Computed values

Compound; Method; Valence-band edge of ZnS0.0625Se0.875Te0.0625 above that of GaAs [eV]; Computed bandgap of ZnS0.0625Se0.875Te0.0625 [eV]; Computed bandgap of GaAs [eV]
ZnS0.0625Se0.875Te0.0625/GaAs heterostructure, coherently strained to (110)-oriented GaAs; HSE06 + SOC; -0.827; 2.209; 1.304